DFT-PBEsol predicts that Rb2ThAu2Se4 (C2/m, no. 12) (on the lattice of Rb2ThAu2Te4) (remark: doubtful) has a static εr of 14.2.
DFT-r2SCAN gives Sc2InAlN4 (Pm, no. 6) (+2% uniaxial strain along [010], other dimensions held) a static εr of 12.7.
DFT-PBEsol gives CsRbInGaO4 (I-4) (at 3 GPa) a static εr of 10.4.
DFT-r2SCAN predicts that InGaAlBSb4 (I-4, no. 82) (remark: doubtful) has a static εr of 15.2.
DFT-PBEsol gives NaCuAl2Se4 (I-4, no. 82) a static εr of 8.7.
DFT-r2SCAN predicts that SrAl2O4 (Pnma, no. 62) (on the lattice of CaAl2O4) has a static εr of 9.9.
GAM predicts that Na2CsNbO4 (I-42m, no. 121) (on the lattice of Na2TlNbO4) has a static εr of 6.2.
DFT-PBEsol predicts that K2Li2ThO4 (C2/m, no. 12) (-2.25% biaxial strain in the (001) plane, other dimensions held) has a static εr of 9.8.
DFT-PBEsol predicts that tetragonal beta-Bi2O3 has a static εr of 35.7. Measurements on Bi2O3 (P21/c) find a static permittivity of 40.
AM05 predicts that BeO (P42/mnm) has a static εr of 6.9. As measured, BeO (P63mc) has a static permittivity of 6.6.
DFT-r2SCAN predicts that LaSeO3F (P-1, no. 2) has a static εr of 8.7.
DFT-r2SCAN predicts that CsInBr3 (Imm2, no. 44) (-4.5% biaxial strain in the (001) plane, other dimensions held) has a static εr of 4.8.
DFT-PBEsol gives HfAuAl (F-43m, no. 216) (remark: doubtful) a static εr of 24.4.
DFT-r2SCAN gives Rb2Na2ZrS3Se (P1) (on the lattice of Cs2Na2ZrS3Se) a static εr of 6.8.
DFT-PBEsol predicts that layered perovskite K2SrTa2O7 (remark: doubtful: two programs disagree under PBEsol) has a static εr of 48.4.
DFT-PBEsol predicts that CdGa4P4Se (R3m, no. 160) (+1% uniaxial strain along [0001]) (remark: doubtful) has a static εr of 13.0.